{"formula": "gas-phase dissociative ionization e⁻ + MoMeCl2 → MoCl2 + CH3⁺ + 2 e⁻", "xc": "r2SCAN-D4//ωB97X-D3(BJ)", "remark": "not checked against measurements", "thermodynamic threshold (T = 0 K) [eV]": 12.54}
{"formula": "bare Co(0001)", "case": "ordered monolayer of the carboxylic acid C5H10O2 (R-COOH → RCOO* + ½ H2, R = butyl), 4.76 molecules per nm², 1 per cell", "xc": "rev-vdW-DF2", "remark": "not checked against measurements; uncertain by about 0.2 μB", "adsorption-induced change in the spin magnetic moment of the ferromagnetic slab [μB per molecule]": 0.0}
{"formula": "fluorinated (0001)-oriented alpha-phase Al2O3, fluorine areal density 15.3×10¹⁴ cm⁻²", "case": "reaction Al* + 3 F* + Hdmae(g) → Al vacancy + AlF2(dmae)(g) + HF(g) (dmae = 2-dimethylaminoethoxide) at a top Al atom (originally bonded to 3 O and 3 F), periodic surface cell, 1.37 nm² in area", "xc": "ωB97M-V//r2SCAN+rVV10", "remark": "r2SCAN+rVV10 missed its lab check on which materials etch", "overall ΔE per removed atom [eV]": 3.77}
{"formula": "amorphous oxide with a metal composition of In:Ga:Zn = 2:1:2", "case": "O atom (bonded to 2 In and 1 Ga; 3.33 Å from the defect) at an O vacancy (charge +2; the missing O was bonded to 3 In; nearest metals In at 2.5 Å, In at 2.5 Å, In at 2.5 Å, In at 3.3 Å and Zn at 3.4 Å)", "xc": "HSE06 on r2SCAN geometries", "remark": "such values missed their lab check; a learned potential made the glass; includes a lasting rearrangement of the glass", "C_Q(¹⁷O) [MHz]": 2.99}
{"formula": "Ga2O3 with an amorphous structure", "case": "O atom (bonded to 3 Ga at 1.81 to 1.92 Å), no defects, quench #3", "xc": "r2SCAN with semicore states", "remark": "such values missed their lab check; a learned potential made the glass", "C_Q(¹⁷O) [MHz]": 4.39}
{"formula": "the gas-phase dissociative ionization e⁻ + BCl(NEtMe) → B(NEtMe) + Cl⁺ + 2 e⁻", "xc": "CCSD(T)//ωB97X-D3(BJ)", "remark": "not checked against measurements", "thermodynamic threshold (T = 0 K) [eV]": 16.54}
{"formula": "clean In2O3(111) surface of the bixbyite phase", "case": "reaction In* + BF3(g) → [1 B in In's place]* + InF3(g) at a top In atom (originally bonded to 5 O), periodic surface cell, 1.78 nm² in area", "xc": "HSE06-D3(BJ)//r2SCAN+rVV10", "remark": "not checked against measurements", "ΔE_conv [eV]": 3.81}
{"formula": "one B atom in Ti(0001) (substitutional site, top surface layer)", "xc": "BEEF-vdW on rescaled rev-vdW-DF2 geometries", "remark": "the same calculation in rev-vdW-DF2 missed its lab check on pure metals; magnetic, but relaxed without spin", "ΔE_sub (B from BH3(g) − 3/2 H2(g), Ti to Ti(s)) [eV]": -0.88, "seg. energy (ref. like site at depth 4.5 Å, negative favors this site) [eV]": -0.54}
{"formula": "amorphous Ga-Zn-O with Ga:Zn = 1:5", "case": "Zn atom (bonded to 4 O; 3.75 Å from the defect) at an O vacancy (charge +2; the missing O was bonded to 4 Zn; nearest metals Zn at 2.4 Å, Zn at 2.5 Å, Zn at 2.5 Å, Zn at 2.7 Å and Zn at 3.6 Å)", "xc": "DFT-r2SCAN", "remark": "not checked against measurements; a learned potential made the glass; without the cell's charged background, about 0.2 eV higher per unit of positive charge; with the core hole its sign may differ", "initial-state contribution to the Zn 1s binding energy shift from the average over Zn atoms in the defect-free film [eV]": 0.35, "defect-induced initial-state shift in the Zn 1s binding energy of the same atom [eV]": 0.44}
{"formula": "amorphous sp²-bonded BN", "case": "one He atom, at one cell's bottleneck, in a ring of 7 B and 7 N atoms, centred 2.01 Å from the nearest atom of the undisturbed glass, closest contact He to N 2.16 Å, at the transition state", "xc": "r2SCAN+rVV10", "remark": "the glass is a bond-switching model", "guest harm. vib. freq. (highest, glass fixed) [1/cm]": 740, "ω_harm of the guest (2nd highest mode, fixed host) [1/cm]": 450}
{"formula": "HfZrO4", "sg": "P-1", "case": "Cr on Hf's site, an ordered alloy", "xc": "DFT-HSE06", "remark": "less sure for a partly filled d or f shell; the host's gap may be too narrow; this method missed its lab check", "(−/2−) level relative to the valence band maximum [eV]": 4.47, "(−/2−) level's depth below the conduction band minimum [eV]": 0.98}
{"formula": "Zn(acac)2/Cu(111) (bare surface)", "case": "undissociated, 0.67 molecules/nm²", "xc": "r2SCAN+rVV10", "deformation energy of the surface [eV]": 0.21, "E(adsorbate in adsorbed geometry) − E(relaxed free adsorbate) [eV]": 1.72, "interaction energy between the deformed adsorbate and the deformed surface [eV]": -3.76, "E_ads,nl (nonlocal dispersion part of the adsorption energy) [eV]": -1.18}
{"formula": "CuAu-type MgIn", "xc": "r2SCAN + Boltzmann transport", "remark": "this method missed its lab check", "a-axis phonon-limited resistivity at 673 K [μΩ-cm]": 11.6, "ρph along the c axis at 673 K [μΩ-cm]": 14.1, "ρph,avg at 673 K (average over directions) [μΩ-cm]": 12.3}
{"formula": "the reaction CH2NH2* → CH2NH* + H* on Si-terminated tetragonal WSi2(112)", "xc": "RPBE//rev-vdW-DF2", "remark": "not checked against measurements", "reaction energy with each species adsorbed separately [eV]": -0.23}
{"formula": "zincblende GaAs", "case": "interstitial iron (Fe_i), defect charge +1, spin moment 3 μB, phonon-electron scattering not included", "xc": "r2SCAN + T-matrix and Boltzmann transport", "remark": "this method missed its lab check on dopants that give free carriers; the defect's scattering is probably a little low; leaves out scattering by the defect's spin or reorientation", "300 K lattice thermal conductivity at a defect density of 1E17 cm-3 [W m⁻¹ K⁻¹]": 42.4, "κ_lat(300 K) at a defect concentration of 1×10¹⁸ cm⁻³ [W m⁻¹ K⁻¹]": 41.4, "lattice thermal conductivity at room temperature for a defect concentration of 1 × 10¹⁹ cm⁻³ [W m⁻¹ K⁻¹]": 36.5, "κph (T = 300 K, N_def = 1 × 10²⁰ cm⁻³) [W m⁻¹ K⁻¹]": 23.3, "lattice thermal conductivity at room temperature for a defect concentration of 1 × 10²¹ cm⁻³ [W m⁻¹ K⁻¹]": 9.54}
{"formula": "substrate-free ultrathin film of anatase-type TiO2 (parent space group I41/amd, (100) orientation, 8 cation layers)", "case": "2 adsorbed NH3 per face in a 2×1 cell (72 Å²)", "xc": "one-shot HSE06 on r2SCAN+rVV10 orbitals and geometries", "remark": "not checked against measurements; these methods wrongly put other TiO2 phases below rutile", "E − E(bulk P42/mnm rutile + free NH3) at 0 K [meV per cation]": 18.3, "total energy of the uncleaved crystal relative to that of bulk rutile (space group P42/mnm) [meV per cation]": -90.5}
{"formula": "N at the asymmetric 82° grain boundary (-1 3 -2)/(-1 0 1) in C54 TiSi2", "case": "lowest arrangement found, 4.97 solute atoms per nm², with a the shortest axis and c the longest", "xc": "DFT-r2SCAN", "remark": "the solute changed the boundary's structure; a lower structure may exist", "nearest-neighbor N-Si distance (shortest) [Å]": 1.73, "Bader charge averaged over the nitrogen impurity atoms [e]": -2.19, "mean Voronoi volume of the nitrogen solutes [Å^3]": 10.8}
{"formula": "TiC", "sg": "Fm-3m", "case": "randomly placed N atoms on C sites, 2.9 per 100 lattice sites, or 6% of the C sites", "xc": "r2SCAN on PBEsol geometries", "estimated relative weight of Ti states in the Fermi-level PDOS [%]": 69, "estimated relative weight of C states in the Fermi-level PDOS [%]": 30, "estimated relative weight of N states in the Fermi-level PDOS [%]": 2}
{"formula": "Si(100)-(2×1):H with H–Si–Si–H dimers", "case": "C atom (in C10H14IrO4; bonded to H and 2 C; one of 2 alike) of the adsorbed product of the step Si-H* + Ir(acac)3 → Si-Ir(acac)2* + Hacac, at a coverage of 0.85/nm²", "xc": "HSE06 ΔSCF on r2SCAN+rVV10 geometries", "remark": "not checked against measurements; the product may have lower forms", "core-level C 1s binding-energy shift (relative to C bonded to H and 2 C in gaseous Ir(acac)3) [eV]": -0.13}
{"formula": "wurtzite-phase Zn0.67Mg0.33O (0001) layer between two grounded N-terminated NbN (111) contacts", "case": "monodomain ordered-alloy ferroelectric (zigzag minority-cation chains) 8 cation layers thick, B1 NbN constrained to its in-plane lattice, abrupt interfaces", "xc": "HSE06 band edges on the r2SCAN+rVV10 line-up", "remark": "this method missed its lab check; an electrode reconstructed; a band edge is near the Fermi level in r2SCAN+rVV10, so carriers may spill into the film", "EC − EF at the interface that the polarisation points away from [eV]": 0.46, "conduction-band offset from the electrode Fermi level (P toward the interface) [eV]": 0.67, "EF − EV at the interface that the polarisation points away from [eV]": 3.00, "Φp (P pointing toward the interface) [eV]": 2.79}
{"formula": "amorphous oxide with a metal composition of In:Ga:Zn = 2:2:1", "case": "O atom (bonded to 3 In and 1 Ga at 1.89 to 2.46 Å), no defects, quench #4", "xc": "HSE06 on r2SCAN geometries", "remark": "such values missed their lab check; a learned potential made the glass", "C_Q(¹⁷O) [MHz]": 3.35}
{"formula": "elementary step NH3* + Cl* → NH2* + HCl* on Al/Ni-terminated NiAl(110)", "xc": "rev-vdW-DF2", "remark": "not checked against measurements", "reaction energy with each species adsorbed separately [eV]": 1.24}
{"formula": "a-Si3N4 with 4.3 NH2/nm² and 4.3 NH/nm²", "case": "tetrakis(dimethylamido)titanium adsorbed on a full inhibitor layer of acetic acid (bound by AcOH + NH2* → C2H3O2* + NH3; 4.3 per nm²), less one molecule per cell,, in-plane cell area 1.16 nm², pressure of the gas 10 Pa", "xc": "transition-state theory on rev-vdW-DF2//r2SCAN+rVV10", "remark": "not checked against measurements; one patch of a glass that a learned potential made; the slab has a lower form; with estimated vibrations", "log10 of the equilibrium site occupancy (fraction of sites) by the intact molecule at 250 °C, neglecting reactions": -9.0}
{"formula": "gas-phase oxidative addition Ir(acac)(cod) + HCl → IrH(acac)(cod)Cl", "case": "acac: acetylacetonate, cod: 1,5-cyclooctadiene", "xc": "ωB97X-D3(BJ)", "q(Ir) (Hirshfeld, reactant 1) [e]": 0.20, "internuclear distance of the reacting Cl–H bond in the second reactant [Å]": 1.28, "Cl–H Mayer bond order in the second reactant (reacting bond)": 0.99, "net atomic charge of Cl in the second reactant from Hirshfeld analysis [e]": -0.13}
{"formula": "gaseous Ta((CH3)3CNH)(N(CH3)2)3(NH2)", "xc": "ωB97X-D3(BJ)", "permanent dipole moment [D]": 0.46}
{"formula": "MgO(100) (clean surface)", "case": "surface Mg atom (bonded to 5 O, and to Cl of the adsorbate; 0.1 Å above the adsorbate-free surface's top heavy atom; one of 4 alike) beside intact adsorbed TiCl4, at a coverage of 0.71/nm²", "xc": "r2SCAN+rVV10", "remark": "a bond of the surface opens", "minimum Mg–O bond length [Å]": 1.99, "length of the longest magnesium–oxygen bond [Å]": 2.31, "distance from surface Mg to the bonded Cl atom of the adsorbate [Å]": 2.65}
{"formula": "Mn–Ru pair (neutral atoms, isolated)", "case": "energy: CM frame, scattering: classical, potential: repulsive part, state: lowest found", "xc": "scalar-relativistic r2SCAN", "remark": "not checked against measurements", "σMT(E = 100 eV) [Å²]": 3.58, "σMT(E = 300 eV) [Å²]": 2.35, "σMT(E = 1000 eV) [Å²]": 1.36, "σMT(E = 3000 eV) [Å²]": 0.719}
{"formula": "Σ21 (4-21)[11-2] symmetric tilt grain boundary in bcc Mo", "xc": "DFT-r2SCAN", "remark": "not checked against measurements", "interfacial work of separation [J/m²]": 4.47}
{"formula": "gas-phase reaction YCl2(OMe) → YCl2 + OMe", "xc": "a collision-limit estimate on ωB97M-V//PBE0-D3(BJ)", "remark": "not checked against measurements", "maximum possible log10 k∞ at 200 °C, k∞ in s⁻¹": -36.7, "maximum possible log10 k∞ at 300 °C, k∞ in s⁻¹": -27.2, "maximum possible log10 k∞ at 400 °C, k∞ in s⁻¹": -20.6}
{"formula": "adsorbate-free Ru(0001)", "case": "O atom (bonded to Ru, and to 2 Ru of the surface; one of 2 alike) of intact adsorbed RuO4, at a coverage of 0.99/nm²", "xc": "r2SCAN+rVV10", "remark": "partly dissociated, with a bond stretched by over 18%; at best metastable, as a reacted form is lower", "d_O-Ru [Å]": 2.05, "closest O–Ru contact distance to the surface [Å]": 2.03, "maximum O–Ru bond distance to the substrate [Å]": 2.05, "vertical position with respect to the top non-H surface atom prior to adsorption [Å]": 1.6}
{"formula": "gaseous MoO2Me", "case": "name: methyldioxomolybdenum", "xc": "PBE0-D3(BJ)//ωB97X-D3(BJ)", "remark": "not checked against measurements", "VIE [eV]": 8.88, "adiabatic IP [eV]": 8.59, "vertical electron affinity (VEA) [eV]": 1.41}
{"formula": "RuAl(110) (clean surface)", "case": "C atom (bonded to 3 H and Si; one of 2 alike) of intact adsorbed SiMe2Cl2, at a coverage of 1.00/nm²", "xc": "r2SCAN ΔSCF on r2SCAN+rVV10 geometries", "remark": "not checked against measurements; at best metastable, as a reacted form is lower; the hole is probably overscreened in this small cell", "core-level C 1s binding-energy shift (relative to C bonded to 3 H and Si in gaseous SiMe2Cl2, after adding the adsorbate-free surface's work function) [eV]": -0.74, "final-state (screening) part of the C 1s shift (relative to C bonded to 3 H and Si in gaseous SiMe2Cl2, after adding the adsorbate-free surface's work function) [eV]": -1.85}